Calculated properties

r2SCAN on r2SCAN+rVV10 geometries predicts that a Ti atom (bonded to 4 N, and to Ge of the surface) of intact adsorbed Ti(NMe2)4 on bare (100)-oriented germanium surface with asymmetric dimers in a primitive (2×2) pattern (coverage 0.78 per nm²) has a ground-state QTAIM charge of Ti of 1.95 e.
r2SCAN+rVV10 predicts that the reaction Hf-O + HCl → Hf-Cl + H-O of one molecule with one Hf-O bond in amorphous phase of Hf2Si2O5N2 (at one 2.02 Å bond picked for a low transition state, with the attacked Hf bonded to 3 O and 2 N, and the leaving O to 1 Si and 1 Hf at an angle of 104° to the bond, at the transition state) (remark: a learned potential made the glass; the attacked bond doesn't fully break) has an imag. freq. (rest of host fixed) of 240 cm^-1, an interatomic distance from the attacked Hf center to the leaving-group O of 2.06 Å, a Hf(attacked)–Cl(molecule) distance of 3.03 Å, a Cl(molecule)–H(transferred) distance of 1.30 Å and a distance d(O–H) between the leaving and transferred atoms of 1.96 Å.
r2SCAN+rVV10 predicts that an O atom (in HO2; bonded to O, and to 3 La of the surface) of the adsorbed product of the step OH* + H2O2 → OOH* + H2O on hydroxylated (0001) surface of hexagonal La2O3 with 10.0 OH groups per nm² (coverage 0.83 per nm²) (remark: one of several forms of this termination; the surface is metastable, as it has a lower form; the product may have lower forms) has a bond length d(O-O) of 1.47 Å, a min. O-La bond length (to surface) of 2.56 Å, a longest O–La bond length to the surface of 2.74 Å and a z coordinate relative to the highest non-hydrogen atom of the slab without adsorbate of -0.3 Å.
r2SCAN predicts that vacancy-trapped argon in cubic Al (space group No. 225) (Ar next to 12 Al) has an Ar Bader charge of -0.32 e and a Bader atomic volume of argon of 17.6 Å3.